{"formula": "gallium nitride", "case": "Li-for-Ga substitution next to a B-for-Ga substitution, spin state with total moment 1 μB for defect charge -1 and 0 μB for defect charge -2", "xc": "HSE", "remark": "such values missed their lab check", "relaxation energy (charge -1, from the geometry of charge -2) [eV]": 0.71, "Huang Rhys factor (charge -1, from the geometry of charge -2)": 15, "effective phonon energy (charge -1, along the -1/-2 configuration coordinate) [meV]": 42, "relaxation energy (charge -2, from the geometry of charge -1) [eV]": 0.86, "Huang Rhys factor (charge -2, from the geometry of charge -1)": 16, "effective phonon energy (charge -2, along the -1/-2 configuration coordinate) [meV]": 48}
{"formula": "CH2C adsorbed on Ir(100)", "xc": "r2SCAN+rVV10//rev-vdW-DF2", "remark": "the same calculation in rev-vdW-DF2 missed its lab check", "formation energy (against CH4(g) and H2(g)) [eV]": 1.42}
{"formula": "intermediate of the gas-phase reaction MoH2Cp2 + Si(OCH3)(OSiH3)3 → MoH(OSi(OSiH3)3)Cp2 + CH4", "case": "singlet, whose only reacting bonds are the old Mo-H and the new C-H; second reactant: a molecular model of a methoxy group; surface modeled: silica", "xc": "ωB97M-V//ωB97X-D3(BJ)", "remark": "not checked against measurements", "enthalpy at 298 K relative to the separated reactants [kJ/mol]": 70.9}
{"formula": "Al(C2H5)3 adsorbed on Al-terminated Al3Ti(110) precovered with 2.9 N(CH3)2 per nm²", "case": "1.4 nm² cell", "xc": "RPBE//rev-vdW-DF2", "remark": "the same calculation in rev-vdW-DF2 missed its lab check on clean surfaces; it may split as it lands", "adsorption energy (negative if bound) [eV]": 0.97}
{"formula": "α-quartz SiO2", "sg": "P3221", "case": "S on O's site next to Sn on Si's site, net spin 0 μB at charge +2 and 1 μB at charge +1, in a metastable form at charge +2", "xc": "r²SCAN", "remark": "it has rearranged away from the named sites; one charge is never the lowest (negative U); one charge would lose its carrier to a band; one vibration describes it poorly; from an extrapolated curve; such values missed their lab check", "Huang Rhys factor (charge +2, from the geometry of charge +1)": 51}
{"formula": "reaction intermediate for aqueous wet-etch cleavage of the Ga-Sb bond in Ga(OH)2(H2O)-SbH2, a cluster representing GaSb, by acid hydrolysis with H3O⁺", "case": "3 further explicit waters, etchant at 1 mol/L, hydrolysis; at this point: with the bond whole and no new group other than water on the metal", "xc": "B3LYP-D4/C-PCM", "Ga-Sb distance (bond to the leaving group) [Å]": 3.196}
{"formula": "cadmium telluride", "case": "H in an interstitial position next to a Cl-for-Te substitution, charge 0, Cs symmetry, local vibrational mode: the 2nd highest of 4, a bend or wag of H across its bonds to Cd and Cd", "xc": "r²SCAN", "share of the mode's kinetic energy (on the defect's H)": 0.98, "share of the mode's kinetic energy (on the defect's Cl)": 0.02, "angle of the motion from a ⟨100⟩ direction (for the defect's H) [degrees]": 3}
{"formula": "interfacial Zr in the Mo(110)/Si3N4(0001) coincidence interface (beta polymorph of Si3N4)", "case": "one impurity atom per 1.05 nm², near-coincidence match of 15:2 surface cells, in-plane rotation 19.5°, misfit accommodated by straining Si3N4 3.6% and 1.5%", "xc": "r²SCAN", "remark": "this method missed its lab check; an idealized interface, with no sites tried inside the Si3N4; the fracture surfaces are metastable; the parted face has a broken bond, near which the guest sits; includes a transfer of charge that parted faces wouldn't have", "Rice-Wang change in the work of separation per solute atom (negative if embrittling) (solute on the Si3N4 fracture surface) [eV]": -1.87, "change in the work of separation per area (solute on the Si3N4 fracture surface) [J/m²]": -0.28}
{"formula": "zinc blende silicon carbide", "case": "C monovacancy next to a B-for-C substitution, 3C polytype, charge +1, Cs symmetry, atom: the defect's B, with 4 Si as neighbours", "xc": "r²SCAN", "on-site force constant (stiffest axis, with all other atoms held) [eV/Å²]": 29.1, "on-site force constant (middle axis, with all other atoms held) [eV/Å²]": 27.3, "on-site force constant (softest axis, with all other atoms held) [eV/Å²]": 20.4}
{"formula": "Al", "sg": "Fm-3m", "case": "Ti-H pair (Ti on Al's site and interstitial H), 108-site supercell, 4.32 Å apart, sharing 1 host neighbour, H beside 4 Al", "xc": "PBEsol on rescaled r2SCAN geometries", "remark": "not checked against measurements; may not be converged with the k-mesh", "binding energy (positive if they attract) [eV]": -0.015}
{"formula": "clean (2×2)-reconstructed InP(111)A surface", "case": "neutral As atom on P's site, 1.80 nm² slab cell", "xc": "r2SCAN+rVV10", "remark": "this method missed its lab check", "segregation energy from the sixth atomic layer to the second atomic layer (a fourfold site) (negative if favourable) [eV]": -0.09, "segregation energy from the sixth atomic layer to the second atomic layer (a threefold site) (negative if favourable) [eV]": -0.23, "segregation energy from the sixth atomic layer to the fourth atomic layer (negative if favourable) [eV]": -0.03}
{"formula": "NbSi2", "sg": "P6222", "case": "free-standing 0.58 nm diameter [10-10] nanowire, 15 atoms per repeat, as Nb5Si10, 300 K, current along the wire", "xc": "PBEsol + non-self-consistent spin-orbit coupling on rescaled r2SCAN geometries", "remark": "not checked against measurements; partly reconstructed from the ideal cut", "ballistic conductance [G₀]": 0.988, "ballistic conductance per cross-sectional area [×10¹⁵ S/m²]": 0.293, "ratio to the bulk's ballistic conductance per area": 0.838, "ratio to the bulk's conductivity (at the same constant relaxation time)": 0.369}
{"formula": "amorphous InGaZnO4 surface with OH at an areal density of 6.9 nm⁻²", "case": "surface Zn atom (bonded to 3 O, and to O of the adsorbate; 0.8 Å below the adsorbate-free surface's top heavy atom) beside the adsorbed product of the step O-Sn(OMe)3* + H2O → O-Sn(OH)(OMe)2* + MeOH (earlier: Sn(OMe)4 monomer binds at O-H and loses OMe as MeOH), coverage = 0.86/nm2", "xc": "PBEsol ΔSCF on r2SCAN+rVV10 geometries", "remark": "its lab check passed, but had no case like this; one small patch, and a learned potential made the glass; the surface is metastable, as it has a lower form; its calibration, in a metal, may not carry over; the product may have lower forms", "core-level Zn 2p3/2 binding energy (from the vacuum level of the adsorbate-free surface, calibrated to one measured line) [eV]": 1026.28}
{"formula": "amorphous In-Ga oxide (In:Ga = 2:1)", "case": "nearest metal to an H on metal at interstitial H (charge -1)", "xc": "LAK on r2SCAN geometries", "remark": "such values missed their lab check; a learned potential made the glass; some sites aren't minima in HSE06; some sites include a lasting rearrangement of the glass; most sites probably have a lower form", "size of the quadrupole coupling C_Q of ⁷¹Ga (mean over 11 sites where that is Ga) [MHz]": 17.1, "size of the quadrupole coupling C_Q of ⁷¹Ga (lowest of 11 sites where that is Ga) [MHz]": 7.3, "size of the quadrupole coupling C_Q of ⁷¹Ga (highest of 11 sites where that is Ga) [MHz]": 29.2, "scatter (1σ) of the size of the quadrupole coupling C_Q of ⁷¹Ga (over 11 sites where that is Ga) [MHz]": 7.8, "size of the quadrupole coupling C_Q of ⁷¹Ga (mean over the 5 sites where it's bonded to 3 O and 1 H) [MHz]": 21.2, "size of the quadrupole coupling C_Q of ⁷¹Ga (mean over the 5 sites where it's bonded to 4 O and 1 H) [MHz]": 14.0}
{"formula": "AlN(0001) with 3/4 ML of F (1 ML = one per top-layer Al atom)", "case": "surface F atom (bonded to Al; 0.1 Å below the adsorbate-free surface's top heavy atom; one of 4 alike) beside intact adsorbed H2S, coverage = 1.00/nm2", "xc": "r2SCAN on r2SCAN+rVV10 geometries", "remark": "the slab has an unscreened polarization field; a bond of the surface opens", "Bader charge of F (ground state) [e]": -0.86, "Bader charge of F (with the core hole, counting its charge) [e]": -0.01, "range of the initial-state F 1s shifts over the like atoms (highest less lowest) [eV]": 0.32}
{"formula": "amorphous HfO2 film on amorphous InGaZn4O7", "case": "O atom (bonded to 3 Zn at 1.97 to 2.06 Å and 1 In at 2.07 Å; 4.4 Å from the defect's centre; 2.8 Å into the amorphous InGaZn4O7 from the interface) at an O vacancy (charge +2; 0.6 Å into the amorphous InGaZn4O7 from the interface) in a stack", "xc": "PBEsol ΔSCF on HSE06 geometries", "remark": "atoms' shifts narrowly missed their lab check; one small model of the interface; includes a wider rearrangement of the stack", "core-level O 1s binding-energy shift (relative to the same atom without the defect) [eV]": 0.73, "initial-state part of the O 1s shift (relative to the same atom without the defect) [eV]": 0.70, "final-state (screening) part of the O 1s shift (relative to the same atom without the defect) [eV]": 0.03}
{"formula": "bare Ta(110) surface", "case": "F atom (bonded to 3 Ta of the surface; one of 2 alike) of reacted WF6 (split into F4W (on Ta) and 2 × F (on Ta)), coverage = 0.81/nm2", "xc": "r2SCAN ΔSCF on r2SCAN+rVV10 geometries", "remark": "not checked against measurements; other products may be lower", "core-level F 1s binding-energy shift (relative to F bonded to W in gaseous WF6, after adding the adsorbate-free surface's work function) [eV]": -3.10, "initial-state part of the F 1s shift (relative to F bonded to W in gaseous WF6, after adding the adsorbate-free surface's work function) [eV]": -0.08, "final-state (screening) part of the F 1s shift (relative to F bonded to W in gaseous WF6, after adding the adsorbate-free surface's work function) [eV]": -3.02}
{"formula": "N2H4* dissociation to NH2NH* + H* on F/Mo(321) with 10.8 F atoms/nm²", "case": "simulation cell of 1.11 nm² in the surface plane", "xc": "rev-vdW-DF2", "N-H distance in the transition state (breaking bond) [Å]": 1.33, "magnitude of the transition state's imaginary frequency (rigid slab) [cm-1]": 1125, "net Bader charge on the adsorbate in the transition state [e]": -0.15, "zero-point correction to the forward barrier [eV]": -0.16}
{"formula": "reaction Rh(acac)(cod)* → Rh(CH3C(O)CHC(CH2)O)(cod)* + H* on Rh(211) precovered with 7.9 NH per nm²", "case": "1.78 nm² cell, acac: acetylacetonate, cod: 1,5-cyclooctadiene", "xc": "harmonic transition-state theory on optB88-vdW//rev-vdW-DF2", "remark": "the same calculation in rev-vdW-DF2 missed its lab check on clean surfaces' barriers; any barrier to entering the layer is left out; may be too fast, as any rise to the separated fragments isn't counted", "log10 of the reaction probability per collision from the gas (300 °C, if the layer doesn't block it)": -2.1}
{"formula": "intermetallic Ru2Al3", "sg": "I4/mmm", "case": "vacancy-mediated Be diffusion, substituting for Ru, as a complex with a vacant Ru site", "xc": "optB86b-vdW on r2SCAN geometries", "remark": "the same calculation in r2SCAN missed its lab check", "activation energy of diffusion at a fixed vacancy concentration [eV]": 2.55}
{"formula": "wurtzite ZnS alloyed with Mg at 50% of the cation sites", "case": "σ = 0, single SQS configuration, Zn24Mg24S48", "xc": "r2SCAN+rVV10", "remark": "not checked against measurements", "lattice constant a [Å]": 3.902, "lattice constant c [Å]": 6.341}
{"formula": "In-Zn-O in the amorphous phase (In:Zn at. ratio 5:1)", "case": "H atom (neighbours In at 1.82 Å (which has 4 O), In at 1.94 Å (3 O); nearest O at 2.54 and 2.71 Å) at an O vacancy holding two H (charge 0; as two H on metals; the missing O was bonded to 3 In; nearest metals In at 1.8 Å, In at 2.3 Å, In at 2.4 Å, In at 3.1 Å and In at 3.3 Å)", "xc": "LAK on r2SCAN geometries", "remark": "such values missed their lab check, which had only other elements; a learned potential made the glass", "quadrupole coupling C_Q of ²H [MHz]": 0.072, "field-gradient asymmetry η": 0.14}
{"formula": "Cd-substituted γ-InSe (R3m, 2% Cd on the In site, 3.4×10²⁰ cm⁻³)", "case": "bulk layered material, dopants in the neutral charge state, periodically repeated, on the site beside 3 Se and 1 In above the midplane of its layer (along z), pristine-host r2SCAN+rVV10 cell, 3m point symmetry, without SOC", "xc": "r2SCAN on r2SCAN+rVV10 geometries", "remark": "the same calculation in HSE06 missed its lab check; another form is close in energy, and other methods may prefer it", "theoretical change in the band gap (undoped host with as many holes in jellium) [eV]": 0.011, "rise of the absorption edge (undoped host with as many holes in jellium) [eV]": 0.479, "optical effective mass (undoped host with as many holes in jellium) [m_e]": 0.490, "unscreened plasma energy (undoped host with as many holes in jellium) [eV]": 0.978}
{"formula": "reaction of the HF2⁻ anion with Sc(OH)F(H2O)–OSc(OH)2(H2O) (model compound for Sc2O3) that cleaves the Sc–O linkage in water", "case": "explicit solvation by 3 further H2O, 1 mol dm⁻³ etchant, mechanism in which the metal first coordinates the new ligand", "xc": "LC-ωPBE-D3(BJ)/SMD//B3LYP-D4", "remark": "this method missed its lab check; includes the metal's uptake of water; the metal may hold too few waters; forms with a further bridge, which can be much lower, were left out", "Gibbs energy of the reactant complex relative to the separated reactants (25 °C) [kJ/mol]": -70.4, "Gibbs energy of the first transition state relative to the separated reactants (Sc-F forms, 25 °C) [kJ/mol]": -56.1, "Gibbs energy of the third intermediate relative to the separated reactants (with the bond whole and a new group other than water on the metal, 25 °C) [kJ/mol]": -96.2}
{"formula": "bare Pd(111) surface", "case": "reaction Ti(NMe2)4 → Ti(NMe2)3* + NMe2* (dissociative adsorption), 1.05 nm² slab cell", "xc": "r2SCAN+rVV10", "remark": "this method missed its lab check on barriers; crowded by its periodic images; r2SCAN+rVV10's magnetism here may be an artefact; the saddle may be that of another motion", "activation barrier (from the adsorbed state) [eV]": 0.76, "transition-state energy (relative to the separated reactants) [eV]": -2.29, "reverse barrier [eV]": 0.03, "overall barrier (largest rise from any state to a later one) [eV]": 0.76}
{"formula": "Pca2_1 Hf0.5Zr0.5O2:(Gd,Si) with 12.5% Gd and 6.25% Si on the cation sublattice and 3.12% charge-compensating V_O on the O sublattice", "case": "σ = 0, single SQS configuration, Hf13Zr13Gd4Si2O62", "xc": "DFT-LDA", "remark": "a more distorted form of the stress-free polar phase is lower", "mean static permittivity (at fixed strain)": 27.0, "static permittivity along the long axis a (at fixed strain)": 20.7, "static permittivity along b (at fixed strain)": 25.8, "static permittivity along the polar axis c (at fixed strain)": 34.6}
{"formula": "bare C54-TiSi2(001)", "case": "C atom (bonded to 3 H and C, and to Ti of the surface) of intact adsorbed Ta(NtBu)(NEt2)3, coverage 0.64 per nm²", "xc": "RPBE ΔSCF on r2SCAN+rVV10 geometries", "remark": "its lab check passed, but had no case like this; the thin slab distorts; the surface is metastable, as it has a lower form; partly dissociated, with a bond stretched by over 18%; at best metastable, as a reacted form is lower; a bond of the surface opens", "core-level C 1s binding energy (from the Fermi level, calibrated to one measured line) [eV]": 285.05}
{"formula": "titanium diboride", "sg": "P6/mmm", "case": "Au in an interstitial position", "xc": "RPBE on r2SCAN geometries", "remark": "not checked against measurements; may not be converged with the cell's size; it pushes an atom of B off its site", "solution energy (against bulk Au) [eV]": 11.05}
{"formula": "nickel germanide", "sg": "Pnma", "case": "MnP-type, b < a < c, (010)[100] shear, all other stress components relaxed", "xc": "r²SCAN", "lowest phonon frequency (over a small supercell's wavevectors without the translations, negative if imaginary, at 17.5% shear strain) [THz]": 2.07}
{"formula": "Ga2O3 in the amorphous phase", "case": "O atom (neighbours Ga at 1.85 Å (which has 5 O), Ga at 1.89 Å (4 O), Ga at 1.90 Å (5 O); 2.39 Å from the defect) at an O vacancy (charge +2; the missing O was bonded to 4 Ga; nearest metals Ga at 2.0 Å, Ga at 2.1 Å, Ga at 2.5 Å, Ga at 2.7 Å and Ga at 3.1 Å)", "xc": "r²SCAN", "remark": "not checked against measurements; a learned potential made the glass; without the cell's charged background, about 0.2 eV higher per unit of positive charge; with the core hole its sign may differ", "initial-state O 1s binding-energy shift (relative to its element's mean in the defect-free film) [eV]": 0.34, "initial-state O 1s binding-energy shift (relative to the same atom without the defect) [eV]": 0.74}
{"formula": "Ge-H bond cleavage of cluster GeH2(SiH3)-H (SiGe model) by acid hydrolysis, H3O⁺(aq)", "case": "adduct-free direct pathway, 1 M etchant, 3 added explicit waters", "xc": "ωB97M-V/SMD//B3LYP-D4", "remark": "this method missed its lab check; ωB97M-V's barriers for Ge and SiGe are far above those from measured etch rates", "gas-phase electronic part of the Gibbs energy barrier at 25 °C [kJ/mol]": 69.6, "continuum solvation part of the Gibbs energy barrier at 25 °C [kJ/mol]": 25.6, "zero-point part of the Gibbs energy barrier at 25 °C [kJ/mol]": 2.6, "thermal enthalpy part of the Gibbs energy barrier at 25 °C [kJ/mol]": -1.4, "entropic (-TΔS) part of the Gibbs energy barrier at 25 °C [kJ/mol]": 51.4}
{"formula": "(10-14) MgCl2 surface", "case": "reaction Mg* + 2 Cl* + SMe2(g) → Mg vacancy + MgCl2(SMe2)(g) at a top Mg atom (originally bonded to 5 Cl), lateral cell area of 1.56 nm²", "xc": "rev-vdW-DF2//r2SCAN+rVV10", "remark": "not checked against measurements", "overall reaction energy per atom removed [eV]": 2.14}